| Compound | Symmetry | System | Theory | Remark | Result |
|---|---|---|---|---|---|
| Al2Si2O7 | C2/c | interstitial O | r2SCAN with HSE06 band edges | - | (-1/-2) double acceptor level above the valence band 3.91 eV; (-1/-2) double acceptor level below the conduction band 3.28 eV |
| ordered Mg$_{0.5}$Cd$_{0.5}$Te$_{0.5}$Se$_{0.5}$ | R3m, no. 160 | H$_{\mathrm{i}}$ | r2SCAN+rVV10 with HSE06 band edges | - | (+1/-1) transition level above the valence band 0.79 eV; (+1/-1) transition level below the conduction band 1.04 eV |
| GaAs | - | Sn$_{\mathrm{Ga}}$–As$_{\mathrm{Ga}}$ center | DFT-HSE06 | - | E$_b$ for As$_{\mathrm{Ga}}$[+2] + Sn$_{\mathrm{Ga}}$[+1] ⇌ (As$_{\mathrm{Ga}}$–Sn$_{\mathrm{Ga}}$)[+3] (positive = bound) -0.53 eV; E$_b$ for As$_{\mathrm{Ga}}$[+1] + Sn$_{\mathrm{Ga}}$[+1] ⇌ (As$_{\mathrm{Ga}}$–Sn$_{\mathrm{Ga}}$)[+2] (positive = bound) -0.28 eV; E$_b$ for As$_{\mathrm{Ga}}$[0] + Sn$_{\mathrm{Ga}}$[+1] ⇌ (As$_{\mathrm{Ga}}$–Sn$_{\mathrm{Ga}}$)[+1] (positive = bound) -0.01 eV; E$_b$ for As$_{\mathrm{Ga}}$[0] + Sn$_{\mathrm{Ga}}$[+1] + e⁻ ⇌ (As$_{\mathrm{Ga}}$–Sn$_{\mathrm{Ga}}$)[0] (positive = bound) 0.01 eV |
| trirutile ZnTa$_2$O$_6$ | - | F$_{\mathrm{O}}$, Wyckoff 8j, (x, y, z) = (0.3, 0.3, 0.32), defect E$_f$ minimized over growth conditions | r2SCAN with HSE06 band edges | further charges may be stable | defect formation enthalpy with the Fermi energy at midgap -0.74 eV |